{"compound": "CaNaBrCl4", "space_group": "No. 62", "method": "HSEsol", "calculated smallest valence-to-conduction band separation at the same k-point [eV]": 3.80, "calculated energy gap including spin-orbit interaction [eV]": 3.63, "mass per unit volume [g/cc]": 2.27, "energy relative to the most stable decomposition products [meV atom⁻¹]": 41}
{"compound": "Sn2CuCoTi2", "space_group": "No. 115", "method": "r2SCAN", "modulus of rigidity (G) [GPa]": 70, "modulus of elasticity [GPa]": 178}